compound  system  method  remark  work function shift ΔΦ on coating [eV]
clean Cu(111)  ordered monolayer of the thiol C6H6S (R-SH → RS* + ½ H2, R = phenyl), molecules packed at 3.64 per nm², 1 to a cell  optB88-vdW on rev-vdW-DF2 geometries  this kind of calculation missed its lab check; without the metal adatoms that real thiolates bind; such changes were mostly too negative; noisy by about 0.05 eV  -0.92